Computed values

Pb3HgSeTe3 in R3m, #160 | PET-OMat-S (machine-learned potential) | formation energy -0.26 eV/atom
Na2Hg2CS in P-6m2, #187 | vdW-DF-cx | formation energy 0.34 eV/atom
CaPdCl6 in R-3, #148 | PBE | formation energy -1.09 eV/atom
SiZr2SnO8 in Amm2, #38 | PBEsol | formation energy -2.70 eV/atom
NaGaF4 in Cmcm, #63 | PBEsol | formation energy -2.63 eV/atom
orthorhombic osmium diboride in Pmmn, #59 | SCAN (remark: doubtful: it includes the strain energy of another functional's geometry) | formation energy -0.20 eV/atom
MoNbTe4 in P-6m2, #187 | rVV10 | formation energy -0.26 eV/atom
Ag2HOI in Pnma, #62 | r2SCAN | formation energy -0.47 eV/atom
MnCo3 in P-6m2, #187 | r2SCAN (remark: doubtful) | formation energy 0.10 eV/atom
Au2ClI in P4mm, #99 | rev-vdW-DF2 | formation energy -0.03 eV/atom
CuGeO2 in P4/nmm, #129 | MACE-MPA-0 (machine-learned potential) (remark: doubtful: it includes the strain energy of another functional's geometry) | formation energy -0.87 eV/atom
Ba2SrSn3O9 in P4/mmm, #123 | PBE | formation energy -2.11 eV/atom
Cr4Co4Ga7 in I4/mmm | PBE | formation energy -0.03 eV/atom
ZrSn2GeO8 in Cmm2 | LDA | formation energy -2.43 eV/atom
Mn2Pb3O8 in C2, #5 | PBE+U | formation energy -1.50 eV/atom
Hf3Nb2Cr3N8 in Pm, #6 | PBEsol | formation energy -1.18 eV/atom
B2AsSb in Pmm2, #25 | SevenNet-0+D3(BJ) (machine-learned potential) | formation energy 0.14 eV/atom
HfWO4 in P4/mmm, #123 | BLYP | formation energy -2.57 eV/atom
Fe2Co3Ni3 in Pmc21 | PBEsol | formation energy -0.04 eV/atom
V2InO4 in Fd-3m, #227 | LDA (remark: not the ground state) | formation energy -2.10 eV/atom
gallium monotelluride in P63mc, #186 | PBEsol+D3(BJ) (remark: doubtful: it includes the strain energy of another functional's geometry) | formation energy -0.24 eV/atom; vs experiment: GaTe (C2/m): formation enthalpy -78.8 kJ/mol (298 K, calorimetry)
Ag3Sn4 in Amm2 | PET-MAD-S 1.6 (machine-learned potential) | formation energy 0.14 eV/atom
Ti2ZrMoSi4 in Pm, #6 | MACE-MPA-0 (machine-learned potential) | formation energy -0.68 eV/atom
tungsten(VI) sulfide in P4/nmm, #129 | AM05 (remark: doubtful: it relaxed to a cell whose proportions differ from the given one's by over 8%) | formation energy -0.10 eV/atom
HfTa4W2C7 in R3m, #160 | r2SCAN | formation energy -0.53 eV/atom
Ca2SiCO6 in R32, #155 | PBEsol (remark: doubtful: it includes the strain energy of another functional's geometry) | formation energy -2.50 eV/atom
GeTiO4 in Cmmm, #65 | PBE | formation energy -2.31 eV/atom
Ta5NbC2N4 in Cm, #8 | r2SCAN | formation energy -1.06 eV/atom
MgCdZn2O4 in Amm2, #38 | MACE-MPA-0+D3(BJ) (machine-learned potential) | formation energy -1.73 eV/atom
HfSiC2 in P63mc | vdW-DF-cx | formation energy -0.07 eV/atom
In2SeS, atomically thin sheet | PET-OMat-S+D3(BJ) (machine-learned potential) | formation energy -0.47 eV/atom
FeCo9 in Amm2, #38 | PET-OMat-S (machine-learned potential) | formation energy 0.01 eV/atom